DFT results

r²SCAN+rVV10 on rescaled rev-vdW-DF2 geometries predicts that S at a subsurface interstitial site of Al-terminated Al3Ti(110) (energetically most favourable site 2.15–5 Å into the slab, at 1.4 S atoms per square nanometre) (remark: the same calculation in rev-vdW-DF2 missed its lab check on pure metals; metastable, as a structure with a displaced host atom lies over 1 eV lower) has a sulfur absorption energy from H2S gas with release of H2 gas (positive = endothermic) of 2.09 eV and a relative energy vs. surface S of 4.19 eV.